[SevenNet-l3i5 (machine-learned potential)] cubic niobium phosphide (F-43m): energy relative to the I41md structure = 868.2 meV/atom